Calculated properties

[r²SCAN] the a fault with a vector of about [0.61 -0.59 0.55], which began as the antiphase boundary on (2 3 1) with displacement vector 1/2[1 -1 1] in CsCl-type RuAl (remark: it slid to another displacement vector as it relaxed): interface excess volume per area = 0.12 Å, closest Al-Al approach = 2.59 Å, nearest-neighbor Al-Ru distance (shortest) = 2.50 Å, closest Ru-Ru approach = 2.48 Å
[r²SCAN] asymmetric 48.6° grain boundary (2 -5 0)/(-14 -1 8) (Σ87) in bcc Mo: interface excess volume per area = 0.27 Å, closest Mo-Mo approach = 2.39 Å